Q: What does r²SCAN on r²SCAN+rVV10 geometries give for a surface O atom (bonded to 3 Zn, and to In of the adsorbate; level with the adsorbate-free surface's top heavy atom) beside the adsorbed product of the step O-H* + InMe2(dmp) → O-InMe(dmp)* + CH4 (dmp = 3-dimethylaminopropyl) on hydroxylated w-ZnO(0001) with a bridging OH coverage of 5.6 nm⁻² (adsorbate coverage of 0.92 per nm²) (remark: the slab has an unscreened polarization field; the product may have lower forms)?
A: The Bader atomic charge q(O) in the electronic ground state is -1.26 e and the O Bader charge (core-hole state, incl. hole charge) is -0.81 e.

Q: What does HSE06-D3(BJ)//r²SCAN+rVV10 give for the etch step SOCl2(g) → Cl (on 4 Sr) + SOCl (on 1 O and 3 Sr), with the surface's Ti-O, Sr-O, Sr-O and Sr-O parted (SOCl2 breaking its S-Cl bond) on bare tetragonal SrTiO3(001), SrO-ended (1.21 nm² cell) (remark: not checked against measurements; a higher saddle may lie on the way; a lower path may exist; the path starts from an adduct; the saddle covers only a later part of the step; the saddle may be that of another motion)?
A: The barrier height measured from the initial state of the reaction path is 0.14 eV, the transition-state energy vs. reactants at infinite separation is -4.29 eV and the overall activation barrier (maximum energy increase from any state to a subsequent one) is 0.14 eV.